Simulation summary

Task: estimate the r2SCAN result for a F_{S} center in 2H-moly disulfide (2H phase, at the experimental lattice parameters, q = -1) (remark: such values missed their lab check, which had only other elements).
Answer: initial-state chemical shift of the Mo 3d binding energy with respect to the defect-free host, averaged over 2 atoms located 2.2 Å from the center of the defect -0.22 eV, initial-state chemical shift of the S 2p binding energy with respect to the defect-free host, averaged over 2 atoms located 2.8 Å from the center of the defect -0.32 eV, Mo 3d initial-state CLS (binding-energy scale, perfect-crystal reference) of one atom at a distance of 2.9 Å from the defect centre -1.17 eV, S 2p initial-state CLS (binding-energy scale, perfect-crystal reference) of one atom at a distance of 3.1 Å from the defect centre -0.48 eV, initial-state chemical shift of the S 2p binding energy with respect to the defect-free host, averaged over 2 atoms located 3.2 Å from the center of the defect -0.41 eV and average initial-state S 2p core-level shift (CLS, binding-energy scale) from pristine bulk for 2 atoms in the shell 3.5 Å from the defect center, lower in value of the shell's 2 environments -0.50 eV

Q: What does ωB97M-V//ωB97X-D3(BJ) give for the gas-phase dissociation InMe(iPr)⁻ → In(iPr)⁻ + CH3 (remark: not checked against measurements)?
A: The 0 K dissociation energy is 2.24 eV.

Q: What does optB88-vdW//rev-vdW-DF2 give for the trigonal intermetallic Ni₂Al₃(022̄1) surface [P3̄m1, #164] (outer planes as cut: Al2/Al/Ni/Ni at depths of 0.0/0.1/0.8/0.9 Å, axes: 4.0 × 4.0 × 4.9 Å) (remark: not checked against measurements)?
A: The WF is 4.50 eV.

Q: What does ωB97X-D3(BJ) give for gaseous GaCpMe⁺ (singlet, cation of: (cyclopentadienyl)(methyl)gallium)?
A: The ZPE correction is 3.313 eV.

Task: estimate the r2SCAN result for interstitial S in MoSi2 [I4/mmm] (remark: not checked against measurements; a host atom left its site as it relaxed; may not be converged with the cell's size).
Answer: relative formation energy of S (most stable site = 0) under extreme Mo-rich conditions, at which a native defect forms at no energy cost 6.52 eV, relative formation energy of S (most stable site = 0) under extreme Si-rich conditions, at which a native defect forms at no energy cost 4.70 eV and E_f − E_f,min for S sites at mid-range chemical potentials 5.04 eV

Task: estimate the optB86b-vdW on r2SCAN geometries result for a Pt_{N} center in cubic titanium(III) nitride (TiN) [Fm3̄m, #225] (remark: not checked against measurements).
Answer: dissolution energy of Pt with bulk Pt and N₂ as reference states 6.94 eV

Q: What does HSE06 on r2SCAN geometries give for an O atom (bonded to 3 In at 2.04 to 2.10 Å) (the 2nd highest in coupling of 3 such) in amorphous-phase In₂O₃ (defect-free quenched configuration #1) (remark: such values missed their lab check; a learned potential made the glass)?
A: The ¹⁷O quadrupole coupling constant (C_Q) is 4.07 MHz.

Q: What does r2SCAN give for C on O's site next to a vacancy of O in β-Ga2O3 [C2/m] (charge -2, at a 4-fold site of O and a 3-fold site of O, C1 symmetry, local vibrational mode: the only one, mainly a stretch of Ga-C) (remark: its lab check passed, but had no case like this)?
A: The ¹²C→¹³C isotope shift of the harmonic frequency for the defect's C atom is -32.3 1/cm.